Formula & Symmetry & Functional & Plasma frequency [eV] & rms Fermi velocity ⟨v_F²⟩^(1/2) [×10⁵ m/s] & ρλ [×10⁻¹⁶ Ω m²] & Lowest plasma frequency ω_p [eV] & Maximum Drude plasma frequency [eV] & Product of resistivity and electron mean free path along the most favourable axis [×10⁻¹⁶ Ω m²] \\
\hline
LaAgGa & C2/m & r2SCAN & 3.36 & 4.35 & 20.7 & 2.68 & 3.77 & 16.3 \\